Simulation summary

compound, space group, theory, remark, Nb5Ir–Nb5Co mixing energy (Cmmm endmembers as reference) [meV atom⁻¹]
Nb10CoIr, C2/m, HSE06 hybrid DFT, doubtful: the cell and its end members may not have kept one structure, -1.024